First-principles data

orthorhombic tridymite (SiO2) (C2221, #20), under biaxial strain of +2% in the (001) plane, other dimensions fixed | DFT-PBE | average electron effective mass 0.55 m_0 [lab value: SiO2 (amorphous): electron mass = 0.5 m_e (film, tunnelling effective mass, thermally grown thin oxide, Fowler-Nordheim tunnelling)]
MgGeO2 (C2/m, #12), at p = 10 GPa | DFT (LDA) (remark: doubtful: the k-points may have missed a band edge, or a crossing of bands) | average electron effective mass 0.48 m_0
GeHf5N8 (Pm, #6) | DFT-PBE (remark: doubtful) | average electron effective mass 0.45 m_0
YSc7N8 (C2/m, #12) | DFT (r2SCAN) (remark: doubtful) | average electron effective mass 0.24 m_0